BaSrSi8O18 in P312 by HSE06 (remark: doubtful: it includes the strain energy of another functional's geometry) => mixing energy relative to BaSi4O9 and SrSi4O9 in the P-6c2 structure 1.453 meV per atom